Calculated properties

Ca2ZnHfO5 (space group Pnma); r2SCAN meta-GGA; total magnetic moment per atom 0.00 Bohr magnetons per atom
NaLi2Sc4Mo5Co2 (space group P4/mmm); r2SCAN meta-GGA (remark: the magnetic order is undecided); total magnetic moment per atom 0.05 Bohr magnetons per atom